Calculated properties

Within CCSD(T)//ωB97X-D3(BJ), the gas-phase dissociative ionization e⁻ + Pt(CO)2(CNMe) → Pt(CO)2 + CNMe⁺ + 2 e⁻ (CNMe: methyl isocyanide) (remark: not checked against measurements) is found to have a thermochemical onset at 0 K of 12.32 eV.
the gas-phase dissociative electron attachment e⁻ + Hf(vinyl)(NMe2)3 → Hf(vinyl)(NMe2)2 + NMe2⁻ was studied in PBE0-D3(BJ)//ωB97X-D3(BJ) (remark: not checked against measurements), where its thermochemical onset at 0 K equals 3.62 eV.
gas-phase dissociative attachment (e + Fe(CO)4(N2) → CO + Fe(CO)3(N2)⁻) was studied in B2GP-PLYP-D3(BJ)//ωB97X-D3(BJ) (remark: not checked against measurements; the double hybrid and the other functionals disagree; spin-contaminated), where its thermochemical onset at 0 K equals 1.61 eV.
Within CCSD(T)//ωB97X-D3(BJ), the gas-phase dissociative electron attachment e⁻ + AsMe2(NEtMe) → AsMe2⁻ + NEtMe (remark: not checked against measurements) is found to have a thermochemical onset at 0 K of 1.77 eV.
Within CCSD(T)//ωB97X-D3(BJ), the gas-phase dissociative electron attachment e⁻ + SiCl3(NHtBu) → SiCl2(NHtBu) + Cl⁻ (remark: not checked against measurements) is found to have a thermochemical onset at 0 K of 1.25 eV.
the gas-phase dissociative ionization e⁻ + AlMe2(NEt2) → AlMe(NEt2)⁺ + CH3 + 2 e⁻ was studied in CCSD(T)//ωB97X-D3(BJ) (remark: not checked against measurements), where its thermochemical onset at 0 K equals 9.36 eV.
Within CCSD(T)//ωB97X-D3(BJ), the gas-phase dissociative ionization e⁻ + PCl2(NEt2) → PCl(NEt2) + Cl⁺ + 2 e⁻ (remark: not checked against measurements) is found to have a thermochemical onset at 0 K of 16.38 eV.
the gas-phase ion-pair formation e⁻ + NbF5(NCMe) → NbF4(NCMe)⁺ + F⁻ + e⁻ (NCMe: acetonitrile) was studied in r²SCAN-D4//ωB97X-D3(BJ) (remark: not checked against measurements), where its thermochemical onset at 0 K equals 8.83 eV.
the gas-phase dissociative ionization e⁻ + AlCl2(iPr-amd) → AlCl2⁺ + iPr-amd + 2 e⁻ (iPr-amd: N,N'-diisopropylacetamidinato) was studied in B2GP-PLYP-D3(BJ)//ωB97X-D3(BJ) (remark: not checked against measurements), where its thermochemical onset at 0 K equals 13.40 eV.
the gas-phase ion-pair formation e⁻ + ZnEt(NMe2) → ZnEt⁻ + NMe2⁺ (rearranged) + e⁻ was studied in ωB97M-V//ωB97X-D3(BJ) (remark: not checked against measurements), where its thermochemical onset at 0 K equals 7.87 eV.
the gas-phase dissociative electron attachment e⁻ + BCl2(hmds) → BCl(hmds) + Cl⁻ (hmds: bis(trimethylsilyl)amido) was studied in B2GP-PLYP-D3(BJ)//ωB97X-D3(BJ) (remark: not checked against measurements), where its thermochemical onset at 0 K equals 1.37 eV.
Within PBE0-D3(BJ)//ωB97X-D3(BJ), the gas-phase dissociative ionization e⁻ + CoCp(PMe3) → Co(PMe3)⁺ + Cp + 2 e⁻ (remark: not checked against measurements) is found to have a thermochemical onset at 0 K of 9.05 eV.
the gas-phase dissociative ionization e⁻ + Te(NEt2)(OH) → Te(NEt2) + OH⁺ + 2 e⁻ was studied in ωB97M-V//ωB97X-D3(BJ) (remark: not checked against measurements), where its thermochemical onset at 0 K equals 15.68 eV.
Within r²SCAN-D4//ωB97X-D3(BJ), the gas-phase dissociative ionization e⁻ + SbH2(NHtBu) → SbH(NHtBu)⁺ + H + 2 e⁻ (remark: not checked against measurements) is found to have a thermochemical onset at 0 K of 9.26 eV.
Within CCSD(T)//ωB97X-D3(BJ), the gas-phase ion-pair formation e⁻ + Ru(allyl)Br(CO) → Ru(allyl)(CO)⁺ + Br⁻ + e⁻ (remark: not checked against measurements; some of this molecule's thresholds have a large triples correction) is found to have a thermochemical onset at 0 K of 7.26 eV.
Within PBE0-D3(BJ)//ωB97X-D3(BJ), the gas-phase ion-pair formation e⁻ + CoCp(CO)(py) → Co(CO)(py)⁺ + Cp⁻ + e⁻ (py: pyridine) (remark: not checked against measurements; the double hybrid and the other functionals disagree; a ground state's spin is unsure) is found to have a thermochemical onset at 0 K of 6.55 eV.